Computed values

Crystal, System, Theory, Remark, "Binding energy (positive if bound) relative to 2 separate atoms of interstitial F 5.5 Å into the amorphous HfO₂, Fermi level at the VBM of amorphous InGaZnO₄ [eV]", "Binding energy relative to 2 separated F interstitials 5.5 Å deep in amorphous HfO₂ (positive for binding), with the Fermi level at the a-InGaZnO₄ midgap [eV]", "E_bind (>0 if bound) with respect to 2 separate F_i at 5.5 Å inside a-HfO₂, E_F at the a-InGaZnO₄ conduction-band minimum [eV]"
O vacancy with 2 added F atoms near the amorphous HfO₂/amorphous InGaZnO₄ interface, "depth in a-HfO₂ = 0.0 Å, relative to interface 1", r²SCAN, one site in one model; includes a wider rearrangement of the stack; a lower structure may be missing; not checked against measurements, -1.08, 0.43, 0.86